crystal, system, method, remark, result
reaction Cu(hfac)(cod)* → Cu(cyclo[CCH2CH2CHCHCH2CH2CH])(hfac)* + H* on Al-terminated θ-CuAl2(001), "cod: 1,5-cyclooctadiene, hfac: hexafluoroacetylacetonate", harmonic transition-state theory on optB88-vdW//rev-vdW-DF2, "the same calculation in rev-vdW-DF2 missed its lab check on barriers; a lower path, on which other bonds change too, may exist; it probably has a faster way to split", base-10 logarithm of the reactive sticking coefficient at 300 °C 0.0
"WBr₅* → WBr₄* + Br* on I-precovered, Si-terminated tetragonal WSi₂(112) (5.6 I/nm²)", cell cross-section 1.24 nm^2, harmonic transition-state theory on RPBE//rev-vdW-DF2, "the layer has a lower arrangement that the search missed; the surface itself rearranges; the layer rearranges into a higher form than its reference, and a lower one may exist; may include a further rebuilding of the surface; any barrier to entering the layer is left out; may be too fast, as any rise to the separated fragments isn't counted", decadic logarithm of the reactive sticking coefficient at 300 °C in the absence of blocking by the layer -21.9
CO₂* → CO* + O* on Ni/Si-terminated NiSi(111) with 8.6 CO/nm² preadsorbed, cell cross-section 1.16 nm^2, harmonic transition-state theory on r²SCAN+rVV10//rev-vdW-DF2, the same calculation in rev-vdW-DF2 missed its lab check on clean surfaces' barriers; any barrier to entering the layer is left out, decadic logarithm of the reactive sticking coefficient at 300 °C in the absence of blocking by the layer -3.5
reaction Si2H6* → 2 SiH3* on Si-terminated CoSi2(111) precovered with 3.4 (EtCp) per nm², cell cross-section 1.49 nm^2, harmonic transition-state theory on RPBE//rev-vdW-DF2, the layer has a lower arrangement that the search missed; DFT didn't follow the whole path, decadic logarithm of the reactive sticking coefficient at 300 °C in the absence of blocking by the layer -35.3
the reaction Ir(C2H4)2(Cp)* → Ir(cyclo[CCHCHCHCH])(C2H4)2* + H* on Ir(111) precovered with 5.0 O per nm², 1.61 nm² cell, harmonic transition-state theory on r²SCAN+rVV10//rev-vdW-DF2, "the same calculation in rev-vdW-DF2 missed its lab check on clean surfaces' barriers; the barrier may be too low, as DFT didn't follow the whole path; any barrier to entering the layer is left out; no saddle, as the path falls straight to the products; may be too fast, as any rise to the separated fragments isn't counted", decadic logarithm of the reactive sticking coefficient at 300 °C in the absence of blocking by the layer 0.0
surface reaction HCOOH* → COOH* + H* over Mo(321) in the presence of 1.8 adsorbed acac groups per nm², "1.67 nm² cell, acac: acetylacetonate", harmonic transition-state theory on rev-vdW-DF2, this method missed its lab check on clean surfaces' barriers; the layer has a lower arrangement that the search missed; any barrier to entering the layer is left out, decadic logarithm of the reactive sticking coefficient at 300 °C in the absence of blocking by the layer 0.0
the reaction Ni(iPr-amd)2* → Ni(CH3CH(CH2)NC(CH3)NCH(CH3)CH3)(iPr-amd)* + H* on Al/Ni-terminated NiAl(110) precovered with 0.6 iPr-amd per nm², "1.64 nm² cell, iPr-amd: N,N'-diisopropylacetamidinate", harmonic transition-state theory on optB88-vdW//rev-vdW-DF2, "the same calculation in rev-vdW-DF2 missed its lab check on clean surfaces' barriers; any barrier to entering the layer is left out; may be too fast, as any rise to the separated fragments isn't counted", decadic logarithm of the reactive sticking coefficient at 300 °C in the absence of blocking by the layer -0.1
reaction Rh(CH2CHCHCH2)(Cp)* → Rh(Cp)* + CH2CHCHCH2* on Rh(111) precovered with 5.7 NH per nm², cell cross-section 1.57 nm^2, harmonic transition-state theory on optB88-vdW//rev-vdW-DF2, "the same calculation in rev-vdW-DF2 missed its lab check on clean surfaces' barriers; the barrier may be too high, as the path starts above the reactants' lowest state; the saddle has no imaginary mode on a rigid slab; DFT didn't follow the whole path; may be too fast, as any rise to the separated fragments isn't counted", decadic logarithm of the reactive sticking coefficient at 300 °C in the absence of blocking by the layer -3.2
reaction Ru(PhEt)(chd)* → Ru(chd)* + PhEt* on Ru(0001) precovered with 7.5 O per nm², "1.59 nm² cell, PhEt: ethylbenzene, chd: 1,3-cyclohexadiene", harmonic transition-state theory on rev-vdW-DF2, "this method missed its lab check on clean surfaces' barriers; any barrier to entering the layer is left out; may be too fast, as any rise to the separated fragments isn't counted", decadic logarithm of the reactive sticking coefficient at 300 °C in the absence of blocking by the layer -5.8
the reaction Rh(CH2CHCH2)(CO)2* → Rh(CO)2* + CH2CHCH2* on Si-terminated MnP-type RhSi(011) (axes b < a < c) precovered with 12.6 Si per nm², 1.58 nm² cell, harmonic transition-state theory on r²SCAN+rVV10//rev-vdW-DF2, "the same calculation in rev-vdW-DF2 missed its lab check on clean surfaces' barriers; the search may have missed a lower arrangement of the layer; may be too fast, as any rise to the separated fragments isn't counted", base-10 logarithm of the reactive sticking coefficient at 300 °C 0.0
the reaction AlI3* → AlI2* + I* on Al/Sc-terminated Al3Sc(111) precovered with 3.0 (Cp) per nm², 2.03 nm² cell, harmonic transition-state theory on rev-vdW-DF2, "this method missed its lab check on clean surfaces' barriers; may include a further rebuilding of the surface; any barrier to entering the layer is left out; may be too fast, as any rise to the separated fragments isn't counted", decadic logarithm of the reactive sticking coefficient at 300 °C in the absence of blocking by the layer -0.3
SiH₂I₂(ads) → SiH₂I(ads) + I(ads) on Me-amd-precovered (3.2 nm⁻²) Co/Si-terminated CoSi(100), "1.56 nm² cell, Me-amd: N,N'-dimethylacetamidinate", harmonic transition-state theory on rev-vdW-DF2, this method missed its lab check on clean surfaces' barriers; the layer has a lower arrangement that the search missed; the saddle has no imaginary mode on a rigid slab; any barrier to entering the layer is left out; the saddle is mainly another motion than the bond's breaking, decadic logarithm of the reactive sticking coefficient at 300 °C in the absence of blocking by the layer -3.4